DFT results

[r2SCAN meta-GGA] Pd3Te [Fm-3m]: formation enthalpy = -0.22 eV/atom